At the r²SCAN level, the H_i–V_O complex in baddeleyite-type HfO2 (at the O site with 4 Hf neighbors (average distance 2.20 Å), spin moment 0 μB in the -1 charge state and 1 μB in the -2 charge state) (remark: the host also self-traps holes; such energies were too low in their lab check) shows a vertical emission energy for recombination of a valence band hole with the defect in charge state -2 of 3.87 eV.